Computed values

Calculations on a surface F atom (bonded to Hf, and to Zr of the adsorbate; level with the adsorbate-free surface's top heavy atom) beside intact adsorbed ZrCp(NMe2)3 on surface-fluorinated (-111)-oriented monoclinic HfO2 (fluorine areal density 18.3 nm⁻²) (coverage 0.76 × 10¹⁴ cm⁻²) with PBEsol ΔSCF on r2SCAN+rVV10 geometries (remark: its lab check passed, but had no case like this; the surface is metastable, as it has a lower form; partly dissociated, with a bond stretched by over 18%; a bond of the surface opens) yield a core-level F 1s binding energy (from the vacuum level of the adsorbate-free surface, calibrated to one measured line) of 691.95 eV.

Calculations on an F atom (bonded to 2 In of the surface) of reacted XeF2 (split into FXe (on O) and F (on In)) on clean bixbyite In2O3(111) surface (coverage 0.56 × 10¹⁴ cm⁻²) with r2SCAN ΔSCF on r2SCAN+rVV10 geometries (remark: its lab check passed, but had no case like this; other products may be lower) yield a core-level F 1s binding energy (from the vacuum level of the adsorbate-free surface, calibrated to one measured line) of 688.65 eV.

With HSE06 ΔSCF on r2SCAN+rVV10 geometries, we obtain for a surface F atom (bonded to Si, and to Al of the adsorbate; level with the adsorbate-free surface's top heavy atom) beside intact adsorbed AlCl3 on β-Si3N4(0001) surface with 6.0 F and 6.0 NH per nm² (coverage 0.67 × 10¹⁴ cm⁻²) (remark: its lab check passed, but had no case like this) a core-level F 1s binding energy (from the vacuum level of the adsorbate-free surface, calibrated to one measured line) of 693.41 eV.

Calculations on an F atom (in F2Si; bonded to Si; one of 2 alike) of reacted SiF2 (turned into CH3F2Si (with CH3 from the slab, on Si)) on α-cristobalite SiO2(101) with OSiMe3 and OH coverages of 2.4 and 2.4 nm⁻² (coverage 0.61 × 10¹⁴ cm⁻²) with PBEsol ΔSCF on r2SCAN+rVV10 geometries (remark: its lab check passed, but had no case like this; one of several forms of this termination; other products may be lower) yield a core-level F 1s binding energy (from the vacuum level of the adsorbate-free surface, calibrated to one measured line) of 691.26 eV.

With r2SCAN ΔSCF on r2SCAN+rVV10 geometries, we obtain for an F atom (bonded to 3 Zn of the surface) of reacted MoF6 (split into F5MoO (with O from the slab, on Zn) and F (on Zn)) on unfunctionalized (10-10) face of ZnO in the wurtzite structure (coverage 0.75 × 10¹⁴ cm⁻²) (remark: its lab check passed, but had no case like this; other products may be lower) a core-level F 1s binding energy (from the vacuum level of the adsorbate-free surface, calibrated to one measured line) of 690.33 eV.

Calculations on an F atom (bonded to C; one of 7 alike) of intact adsorbed octafluorocyclobutane on clean C54-TiSi2(001) (coverage 0.64 × 10¹⁴ cm⁻²) with r2SCAN ΔSCF on r2SCAN+rVV10 geometries (remark: its lab check passed, but had no case like this; the thin slab distorts; the surface is metastable, as it has a lower form; at best metastable, as a reacted form is lower; a charge-transfer final state, so the main line may lie higher) yield a core-level F 1s binding energy (from the Fermi level, calibrated to one measured line) of 688.98 eV.

Calculations on an F atom (in F3Si; bonded to Si; one of 2 alike) of reacted SiF4 (split into F3Si (on O and Ti) and F (on Ti)) on bare anatase-phase TiO2 (101) substrate (coverage 0.86 × 10¹⁴ cm⁻²) with r2SCAN ΔSCF on r2SCAN+rVV10 geometries (remark: its lab check passed, but had no case like this; other products may be lower) yield a core-level F 1s binding energy (from the vacuum level of the adsorbate-free surface, calibrated to one measured line) of 692.52 eV.

Calculations on an F atom (bonded to Ti) of intact adsorbed TiF4 on clean Ru(0001) surface (coverage 0.99 × 10¹⁴ cm⁻²) with PBEsol ΔSCF on r2SCAN+rVV10 geometries (remark: its lab check passed, but had no case like this) yield a core-level F 1s binding energy (from the Fermi level, calibrated to one measured line) of 683.88 eV.